First-principles data

At the HSE level, (V_N + O) near the interface of GaN(0001) with overlying Al<sub>2</sub>O<sub>3</sub> (4.1 Å into the GaN from its (0001) gallium-face interface with Al<sub>2</sub>O<sub>3</sub> (interface 1)) (remark: one site in one model; shallow levels aren't counted) shows a stable charge state across the GaN band gap of 1 e.
At the r²SCAN level, C on N's site with added H near the interface of Si3N4 on the polar faces of GaN (1.4 Å into the GaN from its (0001) gallium-face interface with Si<sub>3</sub>N<sub>4</sub> (interface 1)) (remark: one site in one model; shallow levels aren't counted; its depth differs with its charge) shows a stable charge state across the GaN band gap of 0.00 e.